Calculated properties

gaseous Al(SiMe3)Cl2, name: dichloro(trimethylsilyl)aluminium by ωB97M-V//ωB97X-D3(BJ) => share of the orbital emptied by vertical ionization that lies outside the free atoms' occupied shells 5 %, root-mean-square radius of the orbital emptied by vertical ionization 2.2 Å
gaseous Ta(SiMe3)Cl4, name: tetrachloro(trimethylsilyl)tantalum by ωB97M-V//ωB97X-D3(BJ) => share of the orbital emptied by vertical ionization that lies outside the free atoms' occupied shells 4 %, root-mean-square radius of the orbital emptied by vertical ionization 2.0 Å
gaseous Si(CF3)Cl, name: chloro(trifluoromethyl)silicon by ωB97M-V//ωB97X-D3(BJ) => share of the orbital emptied by vertical ionization that lies outside the free atoms' occupied shells 5 %, root-mean-square radius of the orbital emptied by vertical ionization 1.8 Å